Calculated properties

compound & symmetry & case & observed & method & remark & result \\
\hline
2H-MoSe2 & P63/mmc & Ca substituting for Mo, 12.5% Ca & - & r2SCAN+D3(BJ) & doubtful: the moment doesn't fit the electron count, so bands are partly filled on this k-mesh & calculated HOMO-LUMO energy gap ΔE_HL 0.000 eV \\
ordered In0.75Ga0.25P0.25Sb0.75(11-20) surface & R3m, no. 160 & slab thickness = 8.8 Å & - & HISS & - & calculated minimum vertical band gap 1.656 eV \\
Ir4Pt5 & I4/mmm & (110) surface, 11.7 Å film & - & HSE06 & doubtful: it includes the strain energy of another functional's geometry & surface energy per unit area 3.02 J/m² \\
stibnite Sb2S3 & Pnma & sheet, 2 layers & bulk Sb2S3 (Pnma): smallest direct gap 1.72 eV (single crystal, optical absorption) & HSE06@PBE & - & calculated minimum vertical band gap 2.109 eV \\
HfZr2 & P6/mmm, no. 191 & neutral Zr vacancy, supercell of 36 atoms & - & r2SCAN & - & DOS near E_F (about ±0.4 eV) 0.958 states/eV per atom \\
ordered In0.25Ga0.75P0.5As0.5 & P3m1, no. 156 & neutral P antisite on the As site (next to 4 Ga), 32-atom cell, μ_i = μ_i(pure element) & - & MACE-MPA-0 (machine-learned potential) & - & ΔE_f -0.10 eV \\
Ca2LaAu2 & P4/mbm, no. 127 & - & - & r2SCAN & doubtful & DOS near E_F (about ±0.2 eV) 0.639 states/eV per atom \\
BiTeO3I & P2_1/c, no. 14 & substitutional Pb on the Bi site, 1 of 4 replaced & - & r2SCAN+D3(BJ) & - & lattice parameter along the a axis 9.325 Å; unit cell dimension b 7.214 Å; cell length c 7.954 Å; average distance from the impurity site to the 5 nearest atoms 2.506 Å; change in average atomic volume 3.179 % \\
Al2Mo4W & R3m, no. 160 & - & - & r2SCAN & - & mean atomic volume 15.5 Å^3/atom \\
Ca5Ge3O & Fmmm, no. 69 & substitutional Co on the Ge site (8-fold site), 1 of 12 replaced & - & r2SCAN+rVV10 & - & DOS near E_F (about ±0.4 eV) 0.450 states/eV per atom; spin polarization near E_F -2.49 %; net magnetic moment of the simulation cell (spin only) 4.732 μB; highest spin moment of any atom 2.038 μB \\
BaCuSb & P63/mmc & (11-20) surface, 9.1 Å film & - & PBEsol & - & calculated energy gap 0.65 eV \\
Zr6SiSb2 & P-62m & - & - & vdW-DF2 & - & DOS near E_F (about ±0.2 eV) 0.447 states/eV per atom \\
Cd2HgTe3 & Cm, no. 8 & neutral Cd vacancy (site 2 of 4), supercell of 36 atoms & - & r2SCAN & - & calculated max. energy gap near E_F 0.699 eV; calculated HOMO-LUMO energy gap ΔE_HL 0.000 eV \\
PtCu3 & I4/mmm, no. 139 & - & - & PBEsol & - & mean atomic volume 12.4 Å^3/atom \\
BaTa2As2O11 & R-3m, no. 166 & - & - & HSE06 & - & lattice parameter along the a axis 5.451 Å; cell length c 29.17 Å \\
KCuCl2 & - & (11-20) film, approximately 10 Å thick, indexed in the ordered unit cell, with Cs on the outermost K sites & - & PBEsol & - & ionisation energy 4.88 eV \\
ordered In0.25Al0.75As0.25Sb0.75 & P1, no. 1 & substitutional P on the As site, 1 of 4 replaced & - & r2SCAN & - & calculated max. energy gap near E_F 0.724 eV; calculated HOMO-LUMO energy gap ΔE_HL 0.724 eV \\
Ti2BN & Cmcm & (001) surface, 6.0 Å film & - & r2SCAN & - & average nearest-neighbor distance 1.938 Å; slab thickness between the outermost nuclei 4.629 Å; shortest interatomic distance d_min 1.747 Å \\
Ag6Cu & R-3 & (11-20) surface, 3.7 Å film & - & EAM (force field) & - & surface energy per unit area 1.23 J/m² \\
MgPbSnSe3 & P3m1 & neutral Mg-on-Sn antisite, 54-atom cell & - & DD-RSH-CAM & - & calculated max. energy gap near E_F 0.796 eV; calculated HOMO-LUMO energy gap ΔE_HL 0.796 eV \\
WSTe & Imm2 & sheet, 1 layer & - & optB88-vdW & - & calculated minimum vertical band gap 1.268 eV \\
Heusler TiPd2In(110) surface & - & slab thickness = 11.2 Å & - & r2SCAN & - & workfunction 4.33 eV \\
Na2GeSe3 & P2_1/c, no. 14 & substitutional P on the Se site (site 2 of 3), 1 of 12 replaced & - & LDA & - & net magnetic moment of the simulation cell (spin only) 1 μB; highest spin moment of any atom 0.297 μB \\
Sn4SeS3 & P1 & - & - & HSE06 & doubtful: it includes the strain energy of another functional's geometry & formation energy referenced to the Cmc21 phases of SnS and SnSe 4.070 meV atom⁻¹ \\